{"formula": "HCl adsorbed on the Ru(0001) surface precovered with 7.9 × 10^14 Cl atoms/cm²", "case": "1.02 nm² cell", "xc": "r2SCAN+rVV10//rev-vdW-DF2", "remark": "the same calculation in rev-vdW-DF2 missed its lab check on clean surfaces", "binding energy to the surface (negative if bound) [eV]": -0.17}
{"formula": "Pca2₁ HfO2", "case": "(011) film at -1% biaxial strain, uniform polarization reversal through the tetragonal structure", "xc": "DFT (LDA)", "remark": "not checked against measurements", "ΔEsw (switching barrier) [meV per formula unit]": 76.6, "spontaneous polarization Ps (half the switched charge along c) [μC/cm2]": 58.7}
{"formula": "Si dangling bond (three O back bonds) near the SiO2/Si(001) interface (model 2)", "case": "2.6 Å into the amorphous SiO2 from interface 1, total charge 0, reaction: Si• + H2 → Si-H + H", "xc": "r2SCAN + harmonic transition-state theory", "remark": "one path at one site in one model; the products have a lower arrangement; only H's modes are counted; no tunnelling; the same calculation in HSE06 missed its lab check", "deuterium kinetic isotope effect (kH/kD) for the backward reaction at 125 °C": 1.9, "deuterium kinetic isotope effect (kH/kD) for the backward reaction at 400 °C": 1.6}
{"formula": "S segregated to the coincidence interface between Rh(111) and TiN(001)", "case": "one solute atom per 1.00 nm², matched at 16:11 surface cells, rotated by 4.3°, TiN strained by 2.4% and -0.8%", "xc": "RPBE", "remark": "the same calculation in r2SCAN missed its lab check; an idealized interface, with no sites tried inside the TiN", "change in ideal work of separation per segregant atom, Rice-Wang thermodynamic model, segregant on the Rh fracture surface (negative if embrittling) [eV]": -2.20}
{"formula": "gaseous RhMeF", "case": "name: fluoro(methyl)rhodium", "xc": "ωB97M-V//ωB97X-D3(BJ)", "change in cation energy upon geometry optimization from the neutral structure [eV]": -0.14, "change in anion energy upon geometry optimization from the neutral structure [eV]": -0.64}
{"formula": "clean c-TaN(100) with a distorted structure", "case": "O atom (in C2H3O; bonded to C, and to Ta of the surface) of reacted acetic acid (split into C2H3O (on Ta) and OH (on Ta)), coverage 0.65 per nm²", "xc": "RPBE ΔSCF on r2SCAN+rVV10 geometries", "remark": "its lab check passed, but had no case like this; the thin slab distorts; the surface is metastable, as it has a lower form; the slab is probably too thin, so it may be 0.4 eV off; other products may be lower", "O 1s binding energy (referenced to the Fermi level, calibrated to one measured line) [eV]": 531.49}
{"formula": "the gas-phase dissociation SiF4(NMe3)⁺ (in loosely held pieces) → SiF3(NMe3)⁺ + F", "xc": "ωB97M-V//ωB97X-D3(BJ)", "remark": "not checked against measurements", "fragmentation energy at 0 K [eV]": 3.50}
{"formula": "SrIrIn4", "sg": "Pmma", "case": "r2SCAN structure, axes b < c < a", "xc": "PBEsol + Boltzmann transport with a constant mean free path", "remark": "the same calculation in r2SCAN missed its lab check", "295 K Hall concentration (unsigned, from the mean Hall coefficient) [×10²² cm⁻³]": 0.711, "Hall mobility per nm of mean free path at 295 K [cm²/Vs]": 3.03}
{"formula": "gas-phase electron–GeCl2I collision process yielding the GeCl2⁺ fragment ion, a neutral I atom and 2 free electrons", "xc": "B2GP-PLYP-D3(BJ)//ωB97X-D3(BJ)", "remark": "not checked against measurements", "thermochemical threshold Eth(0 K) [eV]": 10.92}
{"formula": "N dangling bond (backed by two Al and one Ga) near the interface of SiO2 on the polar faces of Al0.25Ga0.75N", "case": "0.8 Å into the Al0.25Ga0.75N from interface 2, the N face, (000-1), of Al0.25Ga0.75N against SiO2, total charge 0, reaction: N• + H2 → N-H + H", "xc": "RPBE", "remark": "one path at one site in one model; not checked against measurements", "Ea (forward) [eV]": 0.00, "Ea,rev [eV]": 0.40, "reaction energy [eV]": -0.40}
{"formula": "SiOCH modeled as methylated amorphous SiO2 with 2.8 Si-CH3 and 1.4 OH groups per nm², following O-H* + MoOF4 → O-MoOF3* + HF", "case": "reaction MoOF3* + H2 → MoHOF2* + HF, 1.45 nm² cell, gas at 10 Pa", "xc": "transition-state theory on rev-vdW-DF2//r2SCAN+rVV10", "remark": "not checked against measurements; one patch of a glass that a learned potential made; the reference surface relaxed to a lower form; the slab may have a lower form", "log10(net TOF / s⁻¹) at 150 °C, without competing reactions": -15.0, "log10(net TOF / s⁻¹) at 250 °C, without competing reactions": -11.6, "log10(net TOF / s⁻¹) at 350 °C, without competing reactions": -9.4, "log10(net TOF / s⁻¹) at 450 °C, without competing reactions": -7.7}
{"formula": "perovskite CaTiO3 with 7 Zr for Ti in 8 formula units", "case": "one quasi-random cell, stress-free", "xc": "DFT (LDA)", "remark": "not checked against measurements", "energy with respect to 0.125 CaTiO3 + 0.875 CaZrO3 in their perovskite phases [meV per formula unit]": 40.1}
{"formula": "molybdenum", "sg": "Im-3m", "case": "mixed 1/2⟨111⟩ dislocation (character angle 71°) with an H interstitial, Burgers vector 1/2⟨111⟩, line along ⟨111⟩, glide plane (110), one defect per 8.1 Å of line", "xc": "r2SCAN on PBEsol geometries", "remark": "this method missed its lab check in other metals", "Eb to the dislocation, positive if attractive [eV]": 0.71}
{"formula": "gas-phase dissociative ionization e⁻ + Cu(acac)(PF3) → Cu(acac)⁺ + PF3 + 2 e⁻", "case": "acac: acetylacetonato", "xc": "PBE0-D3(BJ)//ωB97X-D3(BJ)", "remark": "not checked against measurements; the double hybrid and the other functionals disagree", "thermochemical threshold Eth(0 K) [eV]": 8.96}
{"formula": "hafnium mononitride", "sg": "Fm-3m", "case": "Na(Hf) defect, rich limits set by the pure elements or spontaneous vacancies, ignoring other compounds", "xc": "PBEsol on r2SCAN geometries", "remark": "not checked against measurements", "Na impurity formation energy in the Hf-rich limit, referenced to bulk Na [eV]": 1.47, "Na impurity formation energy in the N-rich limit, referenced to bulk Na [eV]": -0.43}
{"formula": "amorphous indium gallium zinc oxide with an atomic ratio of In:Ga:Zn = 2:1:1", "case": "O atom (bonded to 1 In and 2 Ga; 3.75 Å from the defect) at an O vacancy holding two H (charge +2; as one H on metal and a hydroxyl; the missing O was bonded to 3 In; nearest metals In at 1.9 Å, In at 2.1 Å, In at 2.3 Å, In at 3.1 Å and Ga at 3.3 Å)", "xc": "DFT (r2SCAN)", "remark": "such values missed their lab check; a learned potential made the glass", "¹⁷O C_Q [MHz]": 5.67, "ηQ": 0.80}
{"formula": "gas-phase reaction Hf(NiPr2)4 → HfH(NiPr2)3 + iPrN=CMe2", "xc": "transition-state theory on PBE0-D3(BJ)//ωB97M-V", "remark": "not checked against measurements", "log10 k∞ (s⁻¹) at 200 °C": -6.0, "log10 k∞ (s⁻¹) at 300 °C": -2.7, "log10 k∞ (s⁻¹) at 400 °C": -0.4}
{"formula": "BOC(CF3)(CHC(CF3)(O))* → hfac* + B* on the Ir(111) surface", "case": "hfac: hexafluoroacetylacetonate", "xc": "harmonic transition-state theory on RPBE//rev-vdW-DF2", "remark": "the barrier may be too low, as DFT didn't follow the whole path; a much lower path may exist", "log10 of the forward rate constant in s⁻¹ at 200 °C": -2.3, "log10 of the forward rate constant in s⁻¹ at 300 °C": 0.5, "log10 of the forward rate constant in s⁻¹ at 400 °C": 2.5, "lg(k_rev/s⁻¹) at 300 °C, site-normalised, unit coverages": 8.6}
{"formula": "unmodified silver (111)", "case": "ordered monolayer of the phosphonic acid C8H19O3P (R-PO(OH)2 → RPO3H* + ½ H2, R = octyl), 3.47 molecules per nm², 1 per cell", "xc": "optB88-vdW on rev-vdW-DF2 geometries", "remark": "not checked against measurements", "reaction energy per molecule relative to the uncoated surface and gas-phase molecules (negative = favorable) [eV]": -2.05}
{"formula": "4H-silicon carbide", "sg": "P6_3mc", "case": "B(C)-N(C), 4H polytype, charge +1, spin 1/2, on the hexagonal site of C and the quasi-cubic site of C, about C1 symmetry, nucleus: Si with 3 C at 1.87 to 1.90 Å and 1 B at 2.00 Å, 2.0 Å from the atom with the most spin", "xc": "hybrid DFT (HSE06)", "remark": "the isotropic part lacks core polarization", "Si-29 contact hyperfine constant [MHz]": -24.6, "²⁹Si anisotropic hyperfine parameter b (with A∥ = a + 2b) [MHz]": -21.6}
{"formula": "V3S", "sg": "I-42m", "case": "r2SCAN structure", "xc": "PBEsol + Boltzmann transport with a constant mean free path", "remark": "not checked against measurements", "relative resistivity change in a transverse magnetic field (orbital effect, averaged over three axes, B times mean free path of 100 T nm) [%]": 1.7, "relative resistivity change in a transverse magnetic field (orbital effect, averaged over three axes, B times mean free path of 1000 T nm) [%]": 54, "longitudinal orbital MR (three-axis average, field × mean free path = 100 T nm) [%]": 0.97, "longitudinal orbital MR (three-axis average, field × mean free path = 1000 T nm) [%]": 25}
{"formula": "α-gallium(III) nitride", "case": "P(N)-V(N), in its lowest form at each charge", "xc": "hybrid DFT (HSE06)", "remark": "not checked against measurements", "lowest principal value of the force dipole tensor at defect charge q = 0 (positive when it dilates the crystal) [eV]": 10.0, "median of the three elastic dipole tensor eigenvalues for the defect with charge 0 (positive when the crystal tends to expand) [eV]": 11.4, "P1 in the 0 charge state (elastic dipole principal values ordered P1 ≥ P2 ≥ P3, positive for dilatation of the crystal) [eV]": 23.5}
{"formula": "ferroelectric orthorhombic (Pca2_1) Hf0.5Zr0.5O2(111) sandwiched between short-circuited Si-terminated CoSi2(111) electrodes", "case": "6 cation planes thick, ordered alloy, fluorite-type CoSi2 strained to fit the film, abrupt single-domain model, polarization counted from cubic fluorite", "xc": "r2SCAN+rVV10", "remark": "not checked against measurements", "Ez in the film (+z along the out-of-plane polarization) [MV/cm]": 0.0}
{"formula": "β-Si3N4(0001) with 6.0 NH2 and 6.0 NH per nm²", "case": "F atom (bonded to Hf; one of 2 alike) of intact adsorbed HfF4, coverage 0.67 per nm²", "xc": "PBEsol ΔSCF on r2SCAN+rVV10 geometries", "remark": "its lab check passed, but had no case like this", "BE(F 1s) relative to E_vac of the surface prior to adsorption (single-line experimental calibration) [eV]": 689.61}
{"formula": "a-InGaZnO4 model prepared by cooling at 3 K/ps", "case": "Zn atom (bonded to 4 O at 1.91 to 2.13 Å), defect-free, quenched sample 8", "xc": "LAK on r2SCAN geometries", "remark": "such values missed their lab check; a learned potential made the glass", "QCC C_Q for Zn-67 [MHz]": -27.1}
{"formula": "amorphous indium gallium zinc oxide with an atomic ratio of In:Ga:Zn = 1:1:4", "case": "O atom (bonded to 1 Ga and 2 Zn at 1.83 to 1.99 Å), defect-free, quenched sample 4", "xc": "LAK on r2SCAN geometries", "remark": "such values missed their lab check; a learned potential made the glass", "¹⁷O C_Q [MHz]": 5.13}
{"formula": "gaseous NO2⁻", "case": "singlet, anion of: nitrogen dioxide", "xc": "ωB97X-D3(BJ)", "distance between the central N atom and a coordinating O atom [Å]": 1.248, "O–N–O interatomic angle [degrees]": 117}
{"formula": "the gas-phase dissociative electron attachment e⁻ + IrCl(OH) → IrCl⁻ + OH", "xc": "ωB97M-V//ωB97X-D3(BJ)", "remark": "not checked against measurements; a ground state's spin is unsure", "thermochemical threshold Eth(0 K) [eV]": 2.02}
{"formula": "hydroxylated monoclinic ZrO2(-111), with 4.5 bridging OH per nm²", "case": "reaction AcOH → OAc* + H* (by O-H scission; AcOH = acetic acid), 1.33 nm² cell, gas at 10 Pa", "xc": "transition-state theory on ωB97M-V//r2SCAN+rVV10", "remark": "r2SCAN+rVV10 missed its lab check on sticking probabilities; includes a rearrangement of the surface; no saddle was found; the product can fall back, so it assumes a further step that takes 1 s; with estimated vibrations", "log10(net TOF / s⁻¹) at 150 °C, without competing reactions": 4.4, "log10(net TOF / s⁻¹) at 250 °C, without competing reactions": 1.8, "log10(net TOF / s⁻¹) at 350 °C, without competing reactions": -0.5, "log10(net TOF / s⁻¹) at 450 °C, without competing reactions": -2.1}
{"formula": "dissociative ionization of gaseous SOF into SF + O⁺ + 2 e⁻ by electron impact", "xc": "ωB97M-V//ωB97X-D3(BJ)", "remark": "not checked against measurements; unsure, as CCSD(T) disagrees", "thermochemical threshold Eth(0 K) [eV]": 19.16}
{"formula": "gas-phase reaction W(OEt)6 → W(OH)(OEt)5 + C2H4", "xc": "PBE0-D3(BJ)", "remark": "not checked against measurements", "ΔH‡ (298 K), one step [kJ/mol]": 257.1, "single-step entropy of activation, ΔS‡, at 298 K and 1 bar [J/(mol K)]": 12}
{"formula": "cubic calcium fluoride", "case": "In(Ca) defect, in the growth that favours it most, with chemical potentials relative to the elements of 0 eV for In and -5.21 eV for Ca", "xc": "r2SCAN with HSE06 band edges", "remark": "not checked against measurements", "formation energy at the VBM for charge state +1 [eV]": -5.17, "formation energy at the VBM for charge state 0 [eV]": 1.13, "formation energy at the VBM for charge state -1 [eV]": 7.15, "formation energy at the VBM for charge state -2 [eV]": 16.48, "defect formation energy with EF halfway between the VBM and CBM [eV]": -0.45}